[LAK ΔSCF on r2SCAN geometries] amorphous Ga-Zn oxide (Ga:Zn = 1:5), O atom (neighbours Ga at 1.84 Å (which has 4 O), Zn at 1.93 Å (4 O), Zn at 2.03 Å (5 O), Zn at 2.04 Å (4 O); 3.05 Å from the defect) at interstitial H (charge -1; as H on metal; nearest metals Zn at 1.7 Å, Zn at 1.8 Å, Zn at 2.9 Å, Zn at 3.0 Å and Ga at 3.1 Å) (remark: not checked against measurements; a learned potential made the glass; usually not the lowest form at this charge; without the cell's charged background, about 0.2 eV higher per unit of positive charge): O 1s binding energy relative to the average for oxygen in the defect-free film = 0.14 eV
[LAK ΔSCF on r2SCAN geometries] InGaZnO₄ (amorphous, low density, 4.75 g/cm³), O atom (of a hydroxyl; neighbours Ga at 1.91 Å (which has 4 O), Zn at 1.93 Å (3 O); H at 0.994 Å; 0.99 Å from the defect) at two interstitial H from a split H2 (charge 0; as one H on metal and a hydroxyl; the metals nearest to either H are Zn at 1.6 Å, Ga at 2.5 Å, Zn at 2.5 Å, Ga at 3.2 Å and In at 3.7 Å) (remark: a learned potential made the glass): O 1s binding energy relative to the average for oxygen in the defect-free film = 1.89 eV
[PBEsol ΔSCF on r2SCAN+rVV10 geometries] pristine copper (111) substrate, O atom (bonded to C and Ge, and to Cu of the surface; O-C 1.43 Å, O-Ge 1.87 Å, O-surface Cu 2.04 Å) of intact adsorbed Ge(OMe)4, coverage = 1.14/nm2 (remark: not checked against measurements; at best metastable, as a reacted form is lower): core-level O 1s binding-energy shift (relative to O bonded to C and Ge in gaseous Ge(OMe)4, after adding the adsorbate-free surface's work function) = -1.79 eV
[r2SCAN ΔSCF on r2SCAN+rVV10 geometries] clean (001)-oriented C54 TiSi₂ surface, O atom (bonded to C, and to Ti of the surface; one of 4 alike) of intact adsorbed dicobalt hexacarbonyl tert-butylacetylene, coverage = 0.64/nm2 (remark: not checked against measurements; the thin slab distorts; the surface is metastable, as it has a lower form; partly dissociated, with a bond stretched by over 18%): ΔEB(O 1s) + Φ(adsorbate-free surface), relative to gaseous Co2(CO)6(HC≡CtBu), O bonded to C = -5.06 eV, initial-state part of the O 1s shift (relative to O bonded to C in gaseous CCTBA, after adding the adsorbate-free surface's work function) = -2.11 eV, final-state (screening) part of the O 1s shift (relative to O bonded to C in gaseous CCTBA, after adding the adsorbate-free surface's work function) = -2.95 eV
[r2SCAN ΔSCF on r2SCAN+rVV10 geometries] bare Ge(100) in the p(2×2) buckled-dimer reconstruction, O atom (bonded to 2 Ge of the surface) of adsorbed atomic O, coverage = 0.78/nm2 (remark: not checked against measurements; a bond of the surface opens): XPS chemical shift of O 1s vs. O bonded to 2 H in H₂O(g) = -5.15 eV, initial-state contribution to the oxygen 1s chemical shift from oxygen with 2 bonded hydrogen neighbours in H₂O vapour = 0.12 eV, core-hole screening part of the O 1s CLS relative to O coordinated to 2 H in an isolated H₂O molecule = -5.27 eV
[r2SCAN ΔSCF] Ga-Zn-O in the amorphous phase (Ga:Zn at. ratio 1:2), O atom (of those within 4 Å) whose 1s level changes most at an O vacancy holding two H (charge 0) (remark: not checked against measurements; a learned potential made the glass; some sites include a lasting rearrangement of the glass): average O 1s chemical shift from the mean oxygen binding energy in the defect-free film (7 sites) = -0.20 eV, O 1s binding energy minus its mean over O atoms in the defect-free film, lowest of 7 sites = -1.16 eV, O 1s chemical shift with respect to the average O 1s binding energy in the defect-free film, highest of 7 sites = 0.25 eV, 1σ of the O 1s CLS (N = 7 sites) = 0.49 eV
[PBEsol ΔSCF on r2SCAN geometries] beta-Ga₂O₃ (C2/m), Ga–Zn defect pair (Gaᵢ–Zn_Ga), charge +2, on the Ga site with 4 O at 1.84 to 1.87 Å, atom: O with 3 Ga at 1.87 to 2.18 Å and 1 Zn at 2.00 Å, 2.0 Å from the defect (remark: such values missed their lab check): O 1s core-level shift relative to the same site in the perfect crystal = 0.89 eV, O 1s core-level binding energy shift relative to the average over O sites in the perfect crystal = 0.67 eV
[r2SCAN ΔSCF on HSE06 geometries] structural model 3 of SiO₂ on (001)-oriented Si, O atom (bonded to 2 Si at 1.61 to 1.65 Å with an angle of 162°; 4.6 Å from the defect's centre; 0.6 Å into the amorphous SiO2 from the interface) at a Si vacancy with added H (charge +1; 3.1 Å into the Si from the interface) in a stack (remark: atoms' shifts narrowly missed their lab check; one small model of the interface; atoms move off their sites): O 1s CLS vs. the same atom with the defect absent = 1.01 eV